First-principles data

Q: What does DFT-HSE06 give for the (V<sub>Ga</sub> + Si<sub>Ga</sub>) complex in gallium nitride (net spin moment: 1 μB for charge +1, 2 μB for charge 0) (remark: the spin is unsure; may be a broken-symmetry spin state; such values missed their lab check)?
A: The reorganization energy in charge state +1, from the optimized geometry of charge state 0 is 0.60 eV, the Huang–Rhys factor for lattice relaxation after the charge-state change 0 → +1, evaluated in charge state +1 is 15, the energy of the effective phonon mode at charge +1, 1D configuration coordinate for the +1/0 transition is 35 meV, the reorganization energy in charge state 0, from the optimized geometry of charge state +1 is 0.48 eV, the Huang–Rhys factor for lattice relaxation after the charge-state change +1 → 0, evaluated in charge state 0 is 12 and the energy of the effective phonon mode at charge 0, 1D configuration coordinate for the +1/0 transition is 34 meV.

Task: estimate the DFT-HSE06 result for Mn on Hf's site in HfSiO4 [I41/amd] (net spin 5 μB at charge +2 and 4 μB at charge +1) (remark: the spin is unsure; from an extrapolated curve; such values missed their lab check).
Answer: reorganization energy in charge state +2, from the optimized geometry of charge state +1 1.28 eV

Q: What does HISS give for Si<sub>Al</sub> in alpha-alumina [R-3c] (net spin moment: 0 μB for charge -1, 1 μB for charge -2) (remark: it has rearranged away from the named sites; such values missed their lab check)?
A: The reorganization energy in charge state -1, from the optimized geometry of charge state -2 is 2.52 eV, the Huang–Rhys factor for lattice relaxation after the charge-state change -2 → -1, evaluated in charge state -1 is 54, the energy of the effective phonon mode at charge -1, 1D configuration coordinate for the -1/-2 transition is 43 meV, the energy of the effective phonon mode at charge -2, 1D configuration coordinate for the -1/-2 transition is 40 meV and the photoluminescence linewidth at 0 K for recombination of a valence-band hole with the defect in charge state -2 is 0.69 eV.

Task: estimate the DD-r2SCAN result for Tc on Si's site in β-Si3N4 [P63/m] (net spin 1 μB at charge 0 and 0 μB at charge -1) (remark: such values missed their lab check).
Answer: reorganization energy in charge state 0, from the optimized geometry of charge state -1 0.68 eV, Huang–Rhys factor for lattice relaxation after the charge-state change -1 → 0, evaluated in charge state 0 12, energy of the effective phonon mode at charge 0, 1D configuration coordinate for the 0/-1 transition 45 meV, reorganization energy in charge state -1, from the optimized geometry of charge state 0 0.70 eV, Huang–Rhys factor for lattice relaxation after the charge-state change 0 → -1, evaluated in charge state -1 12 and energy of the effective phonon mode at charge -1, 1D configuration coordinate for the 0/-1 transition 46 meV

Q: What does DFT-HSE06 give for the (H<sub>i</sub> + W<sub>Hf</sub>) complex in ordered Hf<sub>0.5</sub>Zr<sub>0.5</sub>O<sub>2</sub> [Pc] (total magnetic moment 1 μB for q = -2 and 0 μB for q = -3, metastable configuration at q = -3) (remark: such values missed their lab check)?
A: The reorganization energy in charge state -2, from the optimized geometry of charge state -3 is 0.79 eV, the Huang–Rhys factor for lattice relaxation after the charge-state change -3 → -2, evaluated in charge state -2 is 23, the energy of the effective phonon mode at charge -2, 1D configuration coordinate for the -2/-3 transition is 26 meV, the reorganization energy in charge state -3, from the optimized geometry of charge state -2 is 0.70 eV, the Huang–Rhys factor for lattice relaxation after the charge-state change -2 → -3, evaluated in charge state -3 is 20 and the energy of the effective phonon mode at charge -3, 1D configuration coordinate for the -2/-3 transition is 25 meV.

Task: estimate the HISS result for Os<sub>Al</sub> in aluminum nitride (net spin moment: 2 μB for charge -1, 3 μB for charge -2) (remark: from an extrapolated curve; such values missed their lab check).
Answer: reorganization energy in charge state -1, from the optimized geometry of charge state -2 1.22 eV and Huang–Rhys factor for lattice relaxation after the charge-state change -2 → -1, evaluated in charge state -1 82

Task: estimate the DD-r2SCAN result for C on La's site in hexagonal La2O3 [P-3m1] (net spin 0 μB at charge +1 and 1 μB at charge 0) (remark: one charge is never the lowest (negative U); such values missed their lab check).
Answer: reorganization energy in charge state +1, from the optimized geometry of charge state 0 1.14 eV, Huang–Rhys factor for lattice relaxation after the charge-state change 0 → +1, evaluated in charge state +1 38, energy of the effective phonon mode at charge +1, 1D configuration coordinate for the +1/0 transition 25 meV and energy of the effective phonon mode at charge 0, 1D configuration coordinate for the +1/0 transition 25 meV

Task: estimate the HISS result for the (O<sub>i</sub> + Pt<sub>Si</sub>) complex in silicon (net spin moment: 0 μB for charge 0, 1 μB for charge -1) (remark: such values missed their lab check).
Answer: reorganization energy in charge state 0, from the optimized geometry of charge state -1 0.14 eV, Huang–Rhys factor for lattice relaxation after the charge-state change -1 → 0, evaluated in charge state 0 6.8, energy of the effective phonon mode at charge 0, 1D configuration coordinate for the 0/-1 transition 20 meV, reorganization energy in charge state -1, from the optimized geometry of charge state 0 0.13 eV, Huang–Rhys factor for lattice relaxation after the charge-state change 0 → -1, evaluated in charge state -1 6.8 and energy of the effective phonon mode at charge -1, 1D configuration coordinate for the 0/-1 transition 19 meV

Q: What does DD-r2SCAN give for the (V<sub>Ga</sub> + Si<sub>As</sub>) complex in gallium arsenide (net spin moment: 0 μB for charge -2, 1 μB for charge -3) (remark: the pair isn't bound at some charges; such values missed their lab check)?
A: The reorganization energy in charge state -2, from the optimized geometry of charge state -3 is 0.14 eV, the Huang–Rhys factor for lattice relaxation after the charge-state change -3 → -2, evaluated in charge state -2 is 8.2, the energy of the effective phonon mode at charge -2, 1D configuration coordinate for the -2/-3 transition is 16 meV, the reorganization energy in charge state -3, from the optimized geometry of charge state -2 is 0.15 eV, the Huang–Rhys factor for lattice relaxation after the charge-state change -2 → -3, evaluated in charge state -3 is 9.3 and the energy of the effective phonon mode at charge -3, 1D configuration coordinate for the -2/-3 transition is 16 meV.

Task: estimate the DFT-HSE06 result for Zn on Y's site in cubic Y2O3 [Ia-3] (on the Y site with 6 O neighbours at a mean 2.28 Å, net spin 3 μB at charge +2 and 2 μB at charge +1, in a metastable form at charge +2) (remark: the same atoms are lower as another defect; such values missed their lab check).
Answer: reorganization energy in charge state +2, from the optimized geometry of charge state +1 0.54 eV, Huang–Rhys factor for lattice relaxation after the charge-state change +1 → +2, evaluated in charge state +2 13, energy of the effective phonon mode at charge +2, 1D configuration coordinate for the +2/+1 transition 27 meV, reorganization energy in charge state +1, from the optimized geometry of charge state +2 1.25 eV, Huang–Rhys factor for lattice relaxation after the charge-state change +2 → +1, evaluated in charge state +1 31 and energy of the effective phonon mode at charge +1, 1D configuration coordinate for the +2/+1 transition 35 meV

Task: estimate the HISS result for Re<sub>Ti</sub> in rutile titanium dioxide (total magnetic moment 1 μB for q = +2 and 2 μB for q = +1, metastable configuration at q = +1) (remark: depends on the cell's size; such values missed their lab check).
Answer: reorganization energy in charge state +2, from the optimized geometry of charge state +1 1.00 eV, Huang–Rhys factor for lattice relaxation after the charge-state change +1 → +2, evaluated in charge state +2 20, energy of the effective phonon mode at charge +2, 1D configuration coordinate for the +2/+1 transition 44 meV, reorganization energy in charge state +1, from the optimized geometry of charge state +2 0.96 eV, Huang–Rhys factor for lattice relaxation after the charge-state change +2 → +1, evaluated in charge state +1 20 and energy of the effective phonon mode at charge +1, 1D configuration coordinate for the +2/+1 transition 42 meV

Q: What does DFT-HSE06 give for N<sub>O</sub> in monoclinic zirconia (oxygen site having 3 zirconium neighbours, mean distance 2.09 Å, excess of spin-up over spin-down worth 1 μB at charge +2 and 0 μB at charge +1, charge +2 relaxed to a metastable form) (remark: one charge is never the lowest (negative U); such values missed their lab check)?
A: The reorganization energy in charge state +2, from the optimized geometry of charge state +1 is 1.30 eV, the Huang–Rhys factor for lattice relaxation after the charge-state change +1 → +2, evaluated in charge state +2 is 26, the energy of the effective phonon mode at charge +2, 1D configuration coordinate for the +2/+1 transition is 44 meV, the reorganization energy in charge state +1, from the optimized geometry of charge state +2 is 1.32 eV, the Huang–Rhys factor for lattice relaxation after the charge-state change +2 → +1, evaluated in charge state +1 is 26 and the energy of the effective phonon mode at charge +1, 1D configuration coordinate for the +2/+1 transition is 45 meV.

Task: estimate the DD-r2SCAN result for Co on Sn's site in rutile SnO2 [P42/mnm] (net spin 3 μB at charge 0 and 4 μB at charge -1, in a metastable form at charge 0) (remark: such values missed their lab check).
Answer: reorganization energy in charge state 0, from the optimized geometry of charge state -1 0.71 eV, Huang–Rhys factor for lattice relaxation after the charge-state change -1 → 0, evaluated in charge state 0 14, energy of the effective phonon mode at charge 0, 1D configuration coordinate for the 0/-1 transition 41 meV, reorganization energy in charge state -1, from the optimized geometry of charge state 0 0.89 eV, Huang–Rhys factor for lattice relaxation after the charge-state change 0 → -1, evaluated in charge state -1 17 and energy of the effective phonon mode at charge -1, 1D configuration coordinate for the 0/-1 transition 47 meV

Task: estimate the DD-r2SCAN result for the complex formed by a vanadium dopant on a silicon site and a gallium dopant on a silicon site in 4H-silicon carbide (hk configuration on Si sites, total magnetic moment 1 μ_B for q = -1 and 2 μ_B for q = -2) (remark: the pair isn't bound at some charges; such values missed their lab check).
Answer: reorganization energy in charge state -1, from the optimized geometry of charge state -2 0.39 eV, Huang–Rhys factor for lattice relaxation after the charge-state change -2 → -1, evaluated in charge state -1 4.7, energy of the effective phonon mode at charge -1, 1D configuration coordinate for the -1/-2 transition 77 meV, reorganization energy in charge state -2, from the optimized geometry of charge state -1 0.39 eV, Huang–Rhys factor for lattice relaxation after the charge-state change -1 → -2, evaluated in charge state -2 4.7 and energy of the effective phonon mode at charge -2, 1D configuration coordinate for the -1/-2 transition 75 meV

Q: What does DFT-HSE06 give for the (La<sub>Hf</sub> + C<sub>O</sub>) complex in baddeleyite-type hafnium oxide (oxygen site having 4 hafnium neighbours, mean distance 2.20 Å, excess of spin-up over spin-down worth 0 μB at charge -1 and 1 μB at charge -2, charge -1 relaxed to a metastable form) (remark: a lower electronic state was found; such values missed their lab check)?
A: The reorganization energy in charge state -1, from the optimized geometry of charge state -2 is 0.85 eV, the Huang–Rhys factor for lattice relaxation after the charge-state change -2 → -1, evaluated in charge state -1 is 25, the energy of the effective phonon mode at charge -1, 1D configuration coordinate for the -1/-2 transition is 27 meV, the reorganization energy in charge state -2, from the optimized geometry of charge state -1 is 0.86 eV, the Huang–Rhys factor for lattice relaxation after the charge-state change -1 → -2, evaluated in charge state -2 is 25 and the energy of the effective phonon mode at charge -2, 1D configuration coordinate for the -1/-2 transition is 27 meV.

Task: estimate the DD-r2SCAN result for the (H<sub>i</sub> + N<sub>O</sub>) complex in zinc oxide (net spin moment: 1 μB for charge +3, 0 μB for charge +2) (remark: one charge is never the lowest (negative U); the pair isn't bound at some charges; such values missed their lab check).
Answer: reorganization energy in charge state +3, from the optimized geometry of charge state +2 1.20 eV, Huang–Rhys factor for lattice relaxation after the charge-state change +2 → +3, evaluated in charge state +3 35, energy of the effective phonon mode at charge +3, 1D configuration coordinate for the +3/+2 transition 31 meV, reorganization energy in charge state +2, from the optimized geometry of charge state +3 1.41 eV, Huang–Rhys factor for lattice relaxation after the charge-state change +3 → +2, evaluated in charge state +2 40 and energy of the effective phonon mode at charge +2, 1D configuration coordinate for the +3/+2 transition 32 meV

Task: estimate the HISS result for the (Zn<sub>Ga</sub> + N<sub>O</sub>) complex in IGZO [P2/m] (ordered cation arrangement, at the O site with 1 Ga and 3 In nearest neighbours, mean distance 2.15 Å, net magnetization 1 μB in charge state +3 and 2 μB in charge state +2, metastable structure in charge state +2) (remark: it has rearranged away from the named sites; an unsure charge correction; from an extrapolated curve; such values missed their lab check).
Answer: reorganization energy in charge state +2, from the optimized geometry of charge state +3 1.02 eV and Huang–Rhys factor for lattice relaxation after the charge-state change +3 → +2, evaluated in charge state +2 41

Q: What does DFT-HSE06 give for the (V<sub>O</sub> + V<sub>In</sub>) complex in bixbyite indium oxide (In site in a shell of 6 O, mean radius 2.19 Å, charge states +3 and +2 with net moments of 2 μB and 1 μB respectively) (remark: the same atoms are lower as another defect; such values missed their lab check)?
A: The reorganization energy in charge state +3, from the optimized geometry of charge state +2 is 0.89 eV, the Huang–Rhys factor for lattice relaxation after the charge-state change +2 → +3, evaluated in charge state +3 is 28, the energy of the effective phonon mode at charge +3, 1D configuration coordinate for the +3/+2 transition is 27 meV, the reorganization energy in charge state +2, from the optimized geometry of charge state +3 is 1.09 eV, the Huang–Rhys factor for lattice relaxation after the charge-state change +3 → +2, evaluated in charge state +2 is 31 and the energy of the effective phonon mode at charge +2, 1D configuration coordinate for the +3/+2 transition is 31 meV.

Q: What does DFT-r2SCAN give for Se<sub>C</sub> in carbon [Fd-3m] (net spin moment: 0 μB for charge +2, 1 μB for charge +1) (remark: such values missed their lab check)?
A: The reorganization energy in charge state +2, from the optimized geometry of charge state +1 is 0.63 eV, the Huang–Rhys factor for lattice relaxation after the charge-state change +1 → +2, evaluated in charge state +2 is 13, the energy of the effective phonon mode at charge +2, 1D configuration coordinate for the +2/+1 transition is 49 meV, the reorganization energy in charge state +1, from the optimized geometry of charge state +2 is 0.48 eV, the Huang–Rhys factor for lattice relaxation after the charge-state change +2 → +1, evaluated in charge state +1 is 9.9 and the energy of the effective phonon mode at charge +1, 1D configuration coordinate for the +2/+1 transition is 48 meV.

Q: What does HISS give for Cd<sub>Ti</sub> in tetragonal strontium titanate [I4/mcm] (net spin moment: 0 μB for charge 0, 1 μB for charge -1) (remark: one charge is never the lowest (negative U); depends on the cell's size; may include a distortion of the host itself; from an extrapolated curve; such values missed their lab check)?
A: The reorganization energy in charge state 0, from the optimized geometry of charge state -1 is 3.47 eV and the reorganization energy in charge state -1, from the optimized geometry of charge state 0 is 4.22 eV.

Q: What does DFT-HSE06 give for O<sub>N</sub> in h-boron nitride (net spin moment: 0 μB for charge +1, 1 μB for charge 0) (remark: from an extrapolated curve; such values missed their lab check)?
A: The reorganization energy in charge state 0, from the optimized geometry of charge state +1 is 1.04 eV and the Huang–Rhys factor for lattice relaxation after the charge-state change +1 → 0, evaluated in charge state 0 is 19.

Task: estimate the DD-r2SCAN result for Sc<sub>Ge</sub> in rutile germanium dioxide [P4<sub>2</sub>/mnm] (net spin moment: 1 μB for charge 0, 0 μB for charge -1) (remark: from an extrapolated curve; such values missed their lab check).
Answer: reorganization energy in charge state 0, from the optimized geometry of charge state -1 1.30 eV and Huang–Rhys factor for lattice relaxation after the charge-state change -1 → 0, evaluated in charge state 0 28

Task: estimate the HISS result for C on O's site next to interstitial Cu in alpha-quartz SiO2 [P3221] (net spin 0 μB at charge +3 and 1 μB at charge +2, in a metastable form at charge +2) (remark: the same atoms are lower as another defect; the pair isn't bound at some charges; an unsure charge correction; such values missed their lab check).
Answer: reorganization energy in charge state +3, from the optimized geometry of charge state +2 1.78 eV and reorganization energy in charge state +2, from the optimized geometry of charge state +3 1.71 eV